compound & symmetry & method & calculated lowest direct bandgap [eV] & calculated band gap including spin-orbit coupling [eV] \\
\hline
triclinic K$_{4}$TiO$_{4}$ & P-1 & HSE06 & 4.76 & 4.71 \\